Simulation summary

trigonal aluminum metaborate (P-31m, trigonal); HSE06; calculated band gap 8.1 eV
tetragonal LiMn2P2 (I4/mmm, tetragonal); PBEsol; calculated band gap 0.0 eV
tetragonal Tl2BaTe4 (P4/nbm, tetragonal); r²SCAN; calculated band gap 0.0 eV
TiRh2Zn (Fm-3m); r²SCAN; calculated band gap 0.0 eV